DFT results

1. AgAuCuF11Rb4 [No. 131]: r2SCAN+U (remark: the magnetic order is undecided) largest atomic moment 0.79 μB, magnetisation 0.04 T, lead of parallel spins over the best other order -15 meV per magnetic atom
2. (221)-oriented A15 GaNb3 surface: r2SCAN surface energy 2.1 J/m2
3. LaAl4Si3 [R-3m]: PBEsol formation energy -0.2 eV/atom
4. Cu3FeO3 [No. 38]: r2SCAN+U, by a search for non-collinear orders net moment with spins free to turn 0.00 μB per formula unit
5. WSe3 [P2]: r2SCAN+rVV10 formation energy -0.4 eV/atom
6. H3MgNi2 [No. 139]: r2SCAN (remark: the crystal is unstable) energy to give off H2 0.19 eV per molecule
7. NaMn3AlO8 [R-3m]: HSE06 calculated least direct gap 3.74 eV, density 4.22 g/cm³, energy above competing phases 84 meV/atom
8. Fe4IrSn3Ta2Ti [No. 119]: PBEsol calculated band gap 0.0 eV
9. Br4HgNa2Zn [No. 121]: derived from G₀W₀@HSE06 widening of HSE06's gap by G0W0 1.75 eV
10. IrO6Pt2 [No. 164]: r2SCAN volume 12 Å³/atom
11. BaLa3O3 [C2]: r2SCAN formation energy -2.6 eV/atom
12. LaMgSi2 [No. 65]: r2SCAN formation energy -0.6 eV/atom
13. AlF18P3 [No. 155]: r2SCAN+rVV10 net magnetic moment 0.0 μB/atom
14. infinite-layer SrCuO2 [P4/mmm]: r2SCAN+U+rVV10 net magnetic moment 0.0 μB/atom
15. Mo2N4Zn3 [No. 164]: r2SCAN volume 11 Å³/atom
16. ZnCo2MnO4 [Amm2]: r2SCAN+U volume 13 Å³/atom